Simulation summary

KLi<sub>4</sub>AlO<sub>4</sub> in P2<sub>1</sub>/c
functional: HSE06
theoretical electronic band gap: 5.9 eV

bismuth copper oxytelluride in P4/nmm
functional: HSE06 + SOC
effective mass of electrons: 0.23 mₑ

V<sub>6</sub>PdSi in Pm-3
functional: r²SCAN
average net Bader charge per V atom: 0.55 e
average net Bader charge per Pd atom: -1.85 e
average net Bader charge per Si atom: -1.47 e

HfVZn4 in F-43m
functional: r²SCAN
average net Bader charge per Hf atom: 1.33 e
average net Bader charge per V atom: 0.65 e
average net Bader charge per Zn atom: -0.49 e

C<sub>2</sub>H<sub>2</sub>N<sub>8</sub>O<sub>3</sub>Pb in C2/c
functional: r²SCAN+rVV10 shifted to the HSE06 gap
zero-frequency electronic refractive index: 1.97
ion-clamped dielectric constant: 3.88
index of refraction at 589 nm: 2.03
long-wavelength refractive-index anisotropy: 0.423
Δn at 589 nm: 0.478
Abbe number V<sub>d</sub>: 22

C9H6Cu3O9 in P21/m
functional: r²SCAN+rVV10
J<sub>s</sub>: 0.13 T

SrCa<sub>2</sub>InN in P4/mmm
functional: r²SCAN+rVV10
atomic volume: 25 A^3/atom

Sc2Se in P63/mmc
functional: r²SCAN
ω<sub>p</sub>: 2.25 eV
root mean square (RMS) electron velocity on the Fermi surface: 2.43 ×10⁵ m/s
bulk resistivity × electron mean free path: 25.8 ×10⁻¹⁶ Ω m²
min. plasma freq.: 2.12 eV
ħω_p (max): 2.31 eV
best-axis ρλ: 22.8 ×10⁻¹⁶ Ω m²

hollandite titanium(IV) oxide
functional: r²SCAN
number of 3d electrons per titanium atom in filled states: 1.9
occupied Ti 3d band centre relative to the VBM: -3.09 eV
number of 2p electrons per oxygen atom in filled states: 4.9
occupied O 2p band centre relative to the VBM: -2.26 eV

Sc5GaSn3 in P63/mcm
functional: r²SCAN
theoretical fundamental gap including spin–orbit effects: 0.00 eV

Sc<sub>3</sub>Pt<sub>7</sub>Si<sub>4</sub> in C2/m
functional: r²SCAN
ρλ along the worst axis: 35.5 ×10⁻¹⁶ Ω m²

CdBeTe<sub>2</sub> in P-4m2
functional: r²SCAN+rVV10
hydrostatic pressure coefficient of the energy gap: -38.5 meV/GPa
theoretical ∂E<sub>g</sub>/∂(ln V): 1.94 eV
theoretical a<sub>V</sub> (lowest direct gap): -4.04 eV
bulk modulus: 50.4 GPa

FeNi<sub>5</sub> in Cmmm
functional: r²SCAN
magnetic moment: 1.1 Bohr magnetons per atom

Na2MgPdH6 in P4/mmm
functional: r²SCAN
ΔE<sub>f</sub>: -0.3 eV per atom

CaAg<sub>2</sub>Al<sub>2</sub> in P4/nmm
functional: r²SCAN
unscreened Drude plasma energy: 5.88 eV
lowest of the three principal unscreened plasma energies: 4.59 eV
energy of the lowest-lying plasmon: 11.16 eV
LSPR quality factor −ε′/ε″ (λ = 633 nm): 1.0
percentage of solar radiation absorbed by an opaque slab: 25 %
luminous transmittance of a 10 nm thick film: 35 %

Ge2TeI2 in R-3m
functional: r²SCAN+rVV10
theoretical direct band gap: 1.28 eV
theoretical fundamental gap including spin–orbit effects: 1.07 eV